Computed values

KNaCuBr3 [P21/m] by HSE06 -> calculated band gap 3.69 eV